| Crystal | Symmetry | Method | Computed band gap [eV] |
|---|---|---|---|
| monoclinic La₂Cl₃ | C2/m | r²SCAN+rVV10 | 0.34 |
| cubic CuMn₂Se₄ | Fd3̄m | r²SCAN | 0.00 |
| LaScCu2Si2 | P-3m1 | HSE | 0.00 |
| orthorhombic FrRb₂As | Cmcm | HSE | 0.00 |
| monoclinic La₂CoSi | P2₁/m | r²SCAN | 0.00 |
| triclinic NaHgBr₃ | P1̄ | HSE | 3.15 |
| Ta6Cr5Mn | Immm | r²SCAN | 0.00 |
| monoclinic SbH | C2/m | HSE | 1.75 |